DFT results

PET-OMat-S (machine-learned potential) gives TiSnPt2S2Se6 (Cm) (remark: doubtful: it includes the strain energy of another functional's geometry) a ΔE_mix vs. C2/m SnPtSSe3 and C2/m TiPtSSe3 of 19.18 meV per atom.